compound  symmetry  method  remark  highest zone-center phonon [cm-1]
Ac2CuSbTe5  Pnma  r2SCAN meta-GGA  without LO-TO splitting  186